With DFT-r2SCAN, we obtain for monoclinic Er(SeO₃)F (space group P2₁/c) a root-mean-square displacement of erbium atoms along a at 298 K of 0.067 angstrom, a u_rms(Er) along b at 298 K of 0.075 angstrom, an Er c-axis RMS displacement at 298 K of 0.071 angstrom, a root-mean-square displacement of selenium atoms along a at 298 K of 0.067 angstrom, a u_rms(Se) along b at 298 K of 0.074 angstrom and a Se c-axis RMS displacement at 298 K of 0.081 angstrom.

Calculations on Ba3P4 (space group Fdd2) with r2SCAN+rVV10 yield a root-mean-square displacement of barium atoms along a at 298 K of 0.106 angstrom, a u_rms(Ba) along b at 298 K of 0.120 angstrom, a Ba c-axis RMS displacement at 298 K of 0.106 angstrom, a root-mean-square displacement of phosphorus atoms along a at 298 K of 0.104 angstrom, a u_rms(P) along b at 298 K of 0.108 angstrom and a P c-axis RMS displacement at 298 K of 0.103 angstrom.

With DFT-r2SCAN, we obtain for tetragonal ZnGa₂GeN₄ (space group I4̄2m) a Zn c-axis RMS displacement at 298 K of 0.072 angstrom, a r.m.s. amplitude of thermal vibration of Zn transverse to the c-axis at T = 298 K of 0.067 angstrom, a Ga c-axis RMS displacement at 298 K of 0.060 angstrom, a r.m.s. amplitude of thermal vibration of Ga transverse to the c-axis at T = 298 K of 0.059 angstrom, a Ge c-axis RMS displacement at 298 K of 0.054 angstrom and a r.m.s. amplitude of thermal vibration of Ge transverse to the c-axis at T = 298 K of 0.054 angstrom.

Calculations on monoclinic Ni(SCN)₂ (space group C2/m) with r2SCAN+rVV10 yield a root-mean-square displacement of nickel atoms along a at 298 K of 0.087 angstrom, a u_rms(Ni) along b at 298 K of 0.110 angstrom, a Ni c-axis RMS displacement at 298 K of 0.116 angstrom, a root-mean-square displacement of carbon atoms along a at 298 K of 0.091 angstrom, a u_rms(C) along b at 298 K of 0.115 angstrom and a C c-axis RMS displacement at 298 K of 0.115 angstrom.

Calculations on FeTi2O5 (space group C2/c) with r2SCAN+U yield a root-mean-square displacement of oxygen atoms along a at 298 K of 0.080 angstrom, a u_rms(O) along b at 298 K of 0.075 angstrom and an O c-axis RMS displacement at 298 K of 0.078 angstrom.

With DFT-r2SCAN, we obtain for M-LiTa₃O₈ a root-mean-square displacement of oxygen atoms along a at 298 K of 0.079 angstrom, a u_rms(O) along b at 298 K of 0.079 angstrom and an O c-axis RMS displacement at 298 K of 0.076 angstrom.

With DFT-r2SCAN, we obtain for orthorhombic CaTm₂S₄ (space group Pnma) a root-mean-square displacement of calcium atoms along a at 298 K of 0.095 angstrom, a u_rms(Ca) along b at 298 K of 0.089 angstrom, a Ca c-axis RMS displacement at 298 K of 0.105 angstrom, a root-mean-square displacement of thulium atoms along a at 298 K of 0.081 angstrom, a u_rms(Tm) along b at 298 K of 0.075 angstrom and a Tm c-axis RMS displacement at 298 K of 0.092 angstrom.

With r2SCAN+U, we obtain for monoclinic ZnNiP₄O₁₂ (space group C2/c) a root-mean-square displacement of phosphorus atoms along a at 298 K of 0.074 angstrom, a u_rms(P) along b at 298 K of 0.071 angstrom, a P c-axis RMS displacement at 298 K of 0.078 angstrom, a root-mean-square displacement of oxygen atoms along a at 298 K of 0.099 angstrom, a u_rms(O) along b at 298 K of 0.103 angstrom and an O c-axis RMS displacement at 298 K of 0.101 angstrom.

Calculations on NiSb2F12 (space group P-1) with r2SCAN+U+rVV10 yield a root-mean-square displacement of nickel atoms along a at 298 K of 0.096 angstrom, a u_rms(Ni) along b at 298 K of 0.089 angstrom, a Ni c-axis RMS displacement at 298 K of 0.100 angstrom, a root-mean-square displacement of antimony atoms along a at 298 K of 0.095 angstrom, a u_rms(Sb) along b at 298 K of 0.088 angstrom and a Sb c-axis RMS displacement at 298 K of 0.097 angstrom.

Calculations on tetragonal CuGa₃As₂Se₂ (space group P4̄m2) with DFT-r2SCAN yield a Se c-axis RMS displacement at 298 K of 0.090 angstrom and a r.m.s. amplitude of thermal vibration of Se transverse to the c-axis at T = 298 K of 0.092 angstrom.

Calculations on monoclinic Na₃SnSi₃O₉F (space group C2/m) with DFT-r2SCAN yield a root-mean-square displacement of fluorine atoms along a at 298 K of 0.132 angstrom, a u_rms(F) along b at 298 K of 0.121 angstrom and a F c-axis RMS displacement at 298 K of 0.130 angstrom.

With DFT-r2SCAN, we obtain for orthorhombic ZrPtSi (space group Pnma) a root-mean-square displacement of silicon atoms along a at 298 K of 0.065 angstrom, a u_rms(Si) along b at 298 K of 0.062 angstrom and a Si c-axis RMS displacement at 298 K of 0.065 angstrom.

Calculations on MnAsS4 (space group C2/m) with r2SCAN+rVV10 yield a root-mean-square displacement of manganese atoms along a at 298 K of 0.098 angstrom, a u_rms(Mn) along b at 298 K of 0.071 angstrom, a Mn c-axis RMS displacement at 298 K of 0.070 angstrom, a root-mean-square displacement of arsenic atoms along a at 298 K of 0.114 angstrom, a u_rms(As) along b at 298 K of 0.077 angstrom and an As c-axis RMS displacement at 298 K of 0.079 angstrom.

With DFT-r2SCAN, we obtain for orthorhombic CaCu₂O₃ (space group Pmmn) a root-mean-square displacement of calcium atoms along a at 298 K of 0.089 angstrom, a u_rms(Ca) along b at 298 K of 0.105 angstrom, a Ca c-axis RMS displacement at 298 K of 0.100 angstrom, a root-mean-square displacement of copper atoms along a at 298 K of 0.074 angstrom, a u_rms(Cu) along b at 298 K of 0.088 angstrom and a Cu c-axis RMS displacement at 298 K of 0.109 angstrom.

With DFT-r2SCAN, we obtain for orthorhombic Nd₃RuO₇ (space group Amm2) a root-mean-square displacement of neodymium atoms along a at 298 K of 0.071 angstrom, a u_rms(Nd) along b at 298 K of 0.071 angstrom, a Nd c-axis RMS displacement at 298 K of 0.114 angstrom, a root-mean-square displacement of ruthenium atoms along a at 298 K of 0.054 angstrom, a u_rms(Ru) along b at 298 K of 0.055 angstrom and a Ru c-axis RMS displacement at 298 K of 0.092 angstrom.

Calculations on tetragonal TlEuMo₂O₈ (space group P4/nnc) with DFT-r2SCAN yield an O c-axis RMS displacement at 298 K of 0.113 angstrom and a r.m.s. amplitude of thermal vibration of O transverse to the c-axis at T = 298 K of 0.116 angstrom.

With r2SCAN+rVV10, we obtain for monoclinic ScSbS₃ (space group P2₁/m) a root-mean-square displacement of sulfur atoms along a at 298 K of 0.098 angstrom, a u_rms(S) along b at 298 K of 0.096 angstrom and a S c-axis RMS displacement at 298 K of 0.106 angstrom.

With r2SCAN+rVV10, we obtain for monoclinic C₂H₃K₂O₅P (space group P2₁/c) a root-mean-square displacement of oxygen atoms along a at 298 K of 0.130 angstrom, a u_rms(O) along b at 298 K of 0.138 angstrom and an O c-axis RMS displacement at 298 K of 0.155 angstrom.

With DFT-r2SCAN, we obtain for orthorhombic LaAu (space group Cmcm) a root-mean-square displacement of lanthanum atoms along a at 298 K of 0.104 angstrom, a u_rms(La) along b at 298 K of 0.103 angstrom, a La c-axis RMS displacement at 298 K of 0.103 angstrom, a root-mean-square displacement of gold atoms along a at 298 K of 0.116 angstrom, a u_rms(Au) along b at 298 K of 0.114 angstrom and an Au c-axis RMS displacement at 298 K of 0.102 angstrom.

With DFT-r2SCAN, we obtain for orthorhombic Mn₂TiS₄ (space group Imma) a root-mean-square displacement of sulfur atoms along a at 298 K of 0.096 angstrom, a u_rms(S) along b at 298 K of 0.100 angstrom and a S c-axis RMS displacement at 298 K of 0.098 angstrom.

Calculations on RbGa3(SeO3)2F6 (space group P63mc) with DFT-r2SCAN yield a Rb c-axis RMS displacement at 298 K of 0.217 angstrom, a r.m.s. amplitude of thermal vibration of Rb transverse to the c-axis at T = 298 K of 0.207 angstrom, a Ga c-axis RMS displacement at 298 K of 0.101 angstrom, a r.m.s. amplitude of thermal vibration of Ga transverse to the c-axis at T = 298 K of 0.082 angstrom, a Se c-axis RMS displacement at 298 K of 0.087 angstrom and a r.m.s. amplitude of thermal vibration of Se transverse to the c-axis at T = 298 K of 0.096 angstrom.

Calculations on monoclinic Ba₅Zn₂(BO₃)₄F₂ (space group C2/c) with DFT-r2SCAN yield a root-mean-square displacement of boron atoms along a at 298 K of 0.086 angstrom, a u_rms(B) along b at 298 K of 0.097 angstrom, a B c-axis RMS displacement at 298 K of 0.092 angstrom, a root-mean-square displacement of oxygen atoms along a at 298 K of 0.104 angstrom, a u_rms(O) along b at 298 K of 0.117 angstrom and an O c-axis RMS displacement at 298 K of 0.124 angstrom.

With DFT-r2SCAN, we obtain for Nd3BeCrS7 (space group P63) a Nd c-axis RMS displacement at 298 K of 0.095 angstrom, a r.m.s. amplitude of thermal vibration of Nd transverse to the c-axis at T = 298 K of 0.087 angstrom, a Be c-axis RMS displacement at 298 K of 0.090 angstrom, a r.m.s. amplitude of thermal vibration of Be transverse to the c-axis at T = 298 K of 0.103 angstrom, a Cr c-axis RMS displacement at 298 K of 0.077 angstrom and a r.m.s. amplitude of thermal vibration of Cr transverse to the c-axis at T = 298 K of 0.077 angstrom.

With r2SCAN+rVV10, we obtain for orthorhombic AuAlSe₂ (space group Ibam) a root-mean-square displacement of gold atoms along a at 298 K of 0.117 angstrom, a u_rms(Au) along b at 298 K of 0.157 angstrom, an Au c-axis RMS displacement at 298 K of 0.131 angstrom, a root-mean-square displacement of aluminum atoms along a at 298 K of 0.116 angstrom, a u_rms(Al) along b at 298 K of 0.135 angstrom and an Al c-axis RMS displacement at 298 K of 0.094 angstrom.

Calculations on M'-GdTaO₄ with DFT-r2SCAN yield a root-mean-square displacement of oxygen atoms along a at 298 K of 0.077 angstrom, a u_rms(O) along b at 298 K of 0.078 angstrom and an O c-axis RMS displacement at 298 K of 0.078 angstrom.

With r2SCAN+rVV10, we obtain for Sb4Te3 (space group R-3m) a Sb c-axis RMS displacement at 298 K of 0.145 angstrom, a r.m.s. amplitude of thermal vibration of Sb transverse to the c-axis at T = 298 K of 0.117 angstrom, a Te c-axis RMS displacement at 298 K of 0.117 angstrom and a r.m.s. amplitude of thermal vibration of Te transverse to the c-axis at T = 298 K of 0.113 angstrom.

Calculations on hexagonal Fe₂BP₃O₁₂ (space group P6₃/m) with r2SCAN+U yield an O c-axis RMS displacement at 298 K of 0.105 angstrom and a r.m.s. amplitude of thermal vibration of O transverse to the c-axis at T = 298 K of 0.090 angstrom.

Calculations on rhombohedral ZnMn₃O₇ (space group R3̄) with r2SCAN+U yield a Zn c-axis RMS displacement at 298 K of 0.079 angstrom, a r.m.s. amplitude of thermal vibration of Zn transverse to the c-axis at T = 298 K of 0.079 angstrom, a Mn c-axis RMS displacement at 298 K of 0.080 angstrom, a r.m.s. amplitude of thermal vibration of Mn transverse to the c-axis at T = 298 K of 0.054 angstrom, an O c-axis RMS displacement at 298 K of 0.085 angstrom and a r.m.s. amplitude of thermal vibration of O transverse to the c-axis at T = 298 K of 0.070 angstrom.

With DFT-r2SCAN, we obtain for monoclinic LaSiF₇ (space group P2₁/c) a root-mean-square displacement of lanthanum atoms along a at 298 K of 0.073 angstrom, a u_rms(La) along b at 298 K of 0.100 angstrom, a La c-axis RMS displacement at 298 K of 0.075 angstrom, a root-mean-square displacement of silicon atoms along a at 298 K of 0.081 angstrom, a u_rms(Si) along b at 298 K of 0.084 angstrom and a Si c-axis RMS displacement at 298 K of 0.079 angstrom.

With DFT-r2SCAN, we obtain for triclinic ordered In₀.₂₅Ga₁.₇₅O₃ (space group P1̄) a root-mean-square displacement of oxygen atoms along a at 298 K of 0.075 angstrom, a u_rms(O) along b at 298 K of 0.075 angstrom and an O c-axis RMS displacement at 298 K of 0.073 angstrom.

With r2SCAN+rVV10, we obtain for orthorhombic Ba₂YAlS₅ (space group Cmc2₁) a root-mean-square displacement of aluminum atoms along a at 298 K of 0.092 angstrom, a u_rms(Al) along b at 298 K of 0.098 angstrom, an Al c-axis RMS displacement at 298 K of 0.108 angstrom, a root-mean-square displacement of sulfur atoms along a at 298 K of 0.093 angstrom, a u_rms(S) along b at 298 K of 0.104 angstrom and a S c-axis RMS displacement at 298 K of 0.106 angstrom.

Calculations on monoclinic Ba₅SnTe₆ (space group C2/m) with r2SCAN+rVV10 yield a root-mean-square displacement of tellurium atoms along a at 298 K of 0.123 angstrom, a u_rms(Te) along b at 298 K of 0.122 angstrom and a Te c-axis RMS displacement at 298 K of 0.124 angstrom.